When a single O$_{2}$ molecule in an interstitial position in amorphous InGaZnO$_{4}$ (at a site beside a void where it rests at charge 0 as a triplet O2 molecule, with O bonded to no metal, and O bonded to no metal) is calculated with HSE06 hybrid DFT (remark: a learned potential made the glass; not checked against measurements, and a related check on crystals missed; one site in one model; includes a lasting rearrangement of the glass), the effective electron–electron correlation energy U is 0.75 eV.
We ran rev-vdW-DF2//r2SCAN+rVV10 on the reaction Zn* + 2 H(Me2amd)(g) → Zn vacancy holding 2 H + Zn(Me2amd)2(g) (Me2amd = N,N'-dimethylacetamidinate) at a top Zn atom (originally bonded to 3 O) on clean wurtzite ZnO(10$\bar{1}$0) surface (1.34 nm² cell) (remark: r2SCAN+rVV10 missed its lab check on which materials etch) and found that its overall reaction energy per atom removed is 0.04 eV.
When H_i in a-In-Zn-O (In:Zn = 5:1) (mean over samples) is calculated with r2SCAN meta-GGA (remark: a learned potential made the glass; the activation energy is too high, to judge by measurements), the percolation threshold energy for long-range hopping above the most stable site, charge state +1 is 1.26 eV.
When the reaction MoH2Cp2(g) + 7 SiHCl3(g) → MoSi2(s) + 5 SiCl4(g) + 5 C2H2(g) + 4 H2(g) + HCl(g) is calculated with rev-vdW-DF2 (remark: this method missed its lab check, putting depositions too far uphill), the reaction energy without zero-point or thermal corrections is 10.07 eV, the free energy change of the reaction at 200 °C, 1 bar of each gas is 4.98 eV, the free energy change of the reaction at 300 °C, 1 bar of each gas is 4.05 eV and the free energy change of the reaction at 400 °C, 1 bar of each gas is 3.10 eV.
We ran r2SCAN meta-GGA on an In atom (bonded to 5 O; 2.75 Å from the defect) at interstitial H (charge -1; as a hydroxyl; nearest metals Zn at 2.4 Å, Ga at 2.5 Å, In at 2.6 Å, In at 2.7 Å and In at 2.8 Å) in a-In–Ga–Zn–O with cation ratio In:Ga:Zn = 5:1:3 (remark: such values missed their lab check, which had only other elements; a learned potential made the glass; metals trap two of the electrons, and in HSE06 such forms are almost never as stable as charge +1) and found that its ¹¹⁵In NMR quadrupolar coupling parameter C_Q is -377 MHz and its asymmetry parameter of the nuclear quadrupole interaction is 0.72.
We ran r2SCAN+rVV10 on CF$_{3}$COOH adsorbate on the (101) surface of α-cristobalite SiO$_{2}$ with a single silanol coverage of 4.9 per nm² (coverage 0.61 per nm², intact) and found that its shortest hydrogen-to-acceptor distance, O-H···O, with the H from the adsorbate is 1.59 angstrom, its maximum change in O–H bond length upon adsorption is 0.041 angstrom, its maximum change in C–O bond length upon adsorption is -0.039 angstrom and its maximum change in C–F bond length upon adsorption is 0.017 angstrom.
When lone Nb atom on a substrate-free pristine 1H-MoSe$_{2}$ single layer is calculated with RPBE on r2SCAN+rVV10 geometries (remark: the same calculation in r2SCAN+rVV10 missed its lab check; a lower state that displaces an atom of the sheet isn't counted), the adsorption energy at the most stable site, relative to the isolated atom (positive = bound) is 2.80 eV.
We ran CCSD(T)//ωB97X-D3(BJ) on the gas-phase formation of SiHCl$_{2}$I and SiH$_{2}$ClI from SiHCl$_{3}$ and SiH$_{2}$I$_{2}$ via ligand exchange (remark: not checked against measurements; its basis overbinds saddles with such heavy atoms, so the barrier is probably too low) and found that its enthalpy of activation at 298 K (singlet pathway, from separated reactants) is 170.2 kJ mol⁻¹.
We ran r2SCAN on r2SCAN+rVV10 geometries on the reaction Si-C + H2O → Si-OH + H-C of one molecule with one Si-C bond in hydrogenated amorphous SiCN with 21 atomic percent hydrogen (simulated as Si$_{46}$N$_{32}$C$_{26}$H$_{28}$) (at one 1.91 Å bond picked for a low product, with the attacked Si bonded to 2 N and 2 C, and the leaving C to 1 H and 3 Si at angles of 84°, 114° and 122° to the bond) (remark: not checked against measurements; the glass is a bond-switching model; this glass's gap and easiest reactions may be those of defects) and found that its pre-reaction complex (PRC) formation energy from the free gas molecule and the empty glass host is -0.48 eV.
We ran r2SCAN+rVV10 on anatase-type TiO$_{2}$ containing 1 oxygen vacancy and 2 Ti-site Al for every 8 formula units (lowest arrangement found, (101) film at +2% biaxial strain, space group P-1, the ideal anatase cell's axes) (remark: not checked against measurements; for one orientation of the dopants) and found that its a is 3.350 angstrom, its length of lattice vector b is 3.695 angstrom, its unit-cell edge length c is 10.454 angstrom, its volume per formula unit is 31.42 Å^3 and its max. cell-angle deviation from 90° is 12.7 °.
We ran transition-state theory on r2SCAN+rVV10 on tricarbonyl(trimethylenemethane)ruthenium adsorbed on a full inhibitor layer of trimethoxy(propyl)silane (bound by Si(nPr)(OMe)3 + H* → SiC5H13O2* + CH4O; 1.6 per nm²) on a-Ta$_{2}$O$_{5}$ slab with 4.7 surface OH per nm² (1.27 nm² cell) (remark: not checked against measurements; one patch of a glass that a learned potential made; the slab has a lower form; with estimated vibrations) and found that its activation energy of non-dissociative desorption at 250 °C (Arrhenius) is 0.58 eV, its log10 of the prefactor of molecular desorption in s⁻¹ at 250 °C is 17.6, its log10 of the molecular desorption rate constant in s⁻¹ at 150 °C is 10.6, its log10 of the molecular desorption rate constant in s⁻¹ at 250 °C is 11.9 and its log10 of the molecular desorption rate constant in s⁻¹ at 350 °C is 12.8.
We ran r2SCAN-D4//PBE0-D3(BJ) on the gas-phase reaction Mo(CF3)Cl5 → MoCl5 + CF3 and found that its bond-breaking enthalpy at 298 K is 49.9 kJ mol⁻¹.
We ran r2SCAN+rVV10 on an S atom (in F3S; bonded to 3 F, and to 3 Ir of the surface) of reacted SF4 (split into F3S (on Ir) and F (on Ir)) on bare Ir(111) (coverage 0.98 per nm²) (remark: other products may be lower) and found that its minimum S–F bond length is 1.63 angstrom, its longest S–F bond length is 1.64 angstrom, its minimum S–Ir bond distance to the substrate is 2.32 angstrom, its d$_{max}$(S–Ir) to the surface is 2.34 angstrom and its height z (z = 0 at the top heavy atom of the adsorbate-free surface) is 1.8 angstrom.
When delta-YH2 [Fm-3m] (r2SCAN structure) is calculated with DFT (PBEsol), the resistivity–mean free path product, constant-λ approximation is 15.1 ×10⁻¹⁶ Ω m².
We ran detailed balance with unit sticking on r2SCAN+rVV10//rev-vdW-DF2 on HMe-amd adsorbed on Ru/Si-terminated CsCl-type RuSi(110) (HMe-amd: N,N'-dimethylacetamidine) (remark: the same calculation in rev-vdW-DF2 missed its lab check on binding energies) and found that its log10(k$_{des}$/s⁻¹) at 200 °C is 3.1, its log10(k$_{des}$/s⁻¹) at 300 °C is 5.7 and its log10(k$_{des}$/s⁻¹) at 400 °C is 7.5.
When SiH(NMe2)3 adsorbed on bare Si(100), with buckled dimers (p(2×2)) (coverage 0.85 per nm², reacted: split into SiC4H13N2 (on Si) and C2H6N (on Si), 1 Si-N bond opened) is calculated with ωB97M-V//r2SCAN+rVV10 (remark: the same calculation in r2SCAN+rVV10 missed its lab check; other products may be lower), the reactive adsorption energy relative to the gas-phase molecule (negative = exothermic) is -3.53 eV.
When the gas-phase conversion of WOCl$_{4}$ to WO(SiCl$_{3}$)Cl$_{3}$ via silylation by SiHCl$_{3}$ with release of HCl is calculated with ωB97X-D3(BJ), the r(W–Si) for the bond formed in the first product is 2.57 angstrom, the Mayer bond order between the newly bonded W and Si atoms in the first product is 0.83, the Hirshfeld charge of W in the first product is 0.58 e, the H-Cl bond length in the second product (bond formed by the reaction) is 1.28 angstrom and the Mayer bond order of the new H-Cl bond in the second product is 0.99.
When wurtzite AlN with B on 16.7% of the cation sites ((0001) film at +1% biaxial strain, one quasi-random Al40B8N48 cell) is calculated with r2SCAN+rVV10 (remark: not checked against measurements), the lattice constant a is 3.048 angstrom and the cell parameter c is 4.814 angstrom.
We ran rev-vdW-DF2 on Cp adsorbed on Ru(10-11) and found that its minimum adsorbate–surface C–Ru distance is 2.16 angstrom and its maximum C–C bond distance in the adsorbate is 1.49 angstrom.
We ran HSE06 on r2SCAN+rVV10 geometries on Mg in place of Hf at the 180° domain wall on (010) in polar orthorhombic (Pca21) Hf0.5Zr0.5O2 (with the tetragonal pattern kept and the polar layers in register, cations ordered in planes that alternate along c, charge -2, defect at (0, 0, 0) of the non-polar parent's cell, one defect per 53 Å² of wall) (remark: not checked against measurements; the wall slides freely from some places; uncorrected for its images' field, which can attract the wall) and found that its defect–domain-wall binding energy (positive = attractive) is 0.038 eV.
When the aqueous oxidation of the Si-H bond of Si(OSiH3)3-H (a cluster model of silicon's native oxide) by peracetic acid with HF (3 further explicit waters, etchant at 1 mol/L, its parts already together, multistep oxidation) is calculated with PBE0-D3(BJ)/SMD//B3LYP-D4 (remark: this method missed its lab check; in ωB97M-V/SMD it lies below a neighboring minimum, so is no barrier from that side), the Gibbs free energy of the first transition state (Si-O bond formation and H transfer) relative to the separated reactants at 25 °C is 72.3 kJ mol⁻¹.
We ran HSE06 ΔSCF on r2SCAN geometries on an O atom (neighbours Ga at 1.90 Å (which has 4 O), Ga at 1.90 Å (4 O), Ga at 2.04 Å (4 O); 2.67 Å from the defect) at an O vacancy holding one H (charge -1; as H on metal; the missing O was bonded to 2 Ga and 1 Zn; nearest metals In at 1.8 Å, Zn at 2.1 Å, Ga at 2.7 Å, In at 3.0 Å and Ga at 3.1 Å) in a-In–Ga–Zn–O with cation ratio In:Ga:Zn = 1:1:2 (remark: not checked against measurements; a learned potential made the glass; it may ionize in a larger cell; metals trap two of the electrons, and in HSE06 such forms are almost never as stable as charge +1; without the cell's charged background, about 0.2 eV higher per unit of positive charge) and found that its O 1s core-level shift (CLS) from the mean O binding energy in the pristine film is 0.41 eV.
When solid Ti(C8H16O2S)2 (C8H16O2S has SMILES CC(C)([O-])CSCC(C)(C)[O-]) (molecular crystal, space group C2/c, 2 formula units per primitive cell) is calculated with r2SCAN-D4//rev-vdW-DF2 (remark: the same calculation in rev-vdW-DF2 missed its lab check on differences between like compounds), the static sublimation energy without vibrational contributions is 120.8 kJ mol⁻¹, the ΔH$_{subl}$ at 298 K (est., static energy less 2RT) is 115.8 kJ mol⁻¹ and the D4 London dispersion contribution to the sublimation energy (no vibrations) is 82.5 kJ mol⁻¹.
When Rh(211) with adsorbed CH$_{2}$C is calculated with r2SCAN+rVV10//rev-vdW-DF2 (remark: the same calculation in rev-vdW-DF2 missed its lab check; the slab's lower magnetic state isn't used), the formation energy (reference species: CH$_{4}$(g), H$_{2}$(g)) is 1.50 eV.